DFT results

orthorhombic arsenic trichloride (AsCl3) (P212121, no. 19)
functional: MACE-MPA-0+D3(BJ) (machine-learned potential)
Hill shear modulus: 2.43 GPa
polycrystalline Young's modulus (Hill): 6.37 GPa
νH: 0.310